Calculated properties

Within r2SCAN, Pd solute at the Σ9(221)[1-10] STGB in fcc Cu (substituting for Cu 3.4 Å from the boundary plane, one solute atom per 0.77 nm²) (remark: this method missed its lab check) is found to have a solute binding energy relative to a substitutional site in bulk Cu, negative if bound of -0.01 eV.